Calculated properties

When a (11-20) slab in vacuum with 8 cation layers cleaved from bulk wurtzite AlN (space group P6_3mc) (nothing adsorbed on either face) is calculated with r2SCAN+rVV10 (remark: not checked against measurements), the ⟨d_M–N⟩ for surface μ_3-N is 1.81 Å and the Bader partial charge averaged over surface nitrogen atoms bridging 3 cations is -2.35 e.